Simulation summary

rev-vdW-DF2 gives the reaction Al(N(CH3)2)3I* → Al(N(CH3)2)2I* + N(CH3)2* on Al/Cu-terminated η2-CuAl(001) (axes b < c < a) (remark: DFT didn't follow the whole path) a Al-N distance in the transition state (breaking bond) of 2.04 Å, a magnitude of the transition state's imaginary frequency (rigid slab) of 20 cm-1, a net Bader charge on the adsorbate in the transition state of -0.99 e and a zero-point correction to the forward barrier of -0.07 eV.

rev-vdW-DF2 gives the reaction Al(N(CH3)2)3* → Al(N(CH3)2)2* + N(CH3)2* on Al-terminated θ-CuAl2(001) precovered with 3.8 N(CH3)2 per nm² (1.83 nm² cell) (remark: the surface itself rearranges; the layer rearranges into a higher form than its reference, and a lower one may exist) a Al-N distance in the transition state (breaking bond) of 3.10 Å, a magnitude of the transition state's imaginary frequency (rigid slab) of 80 cm-1 and a zero-point correction to the forward barrier of -0.03 eV.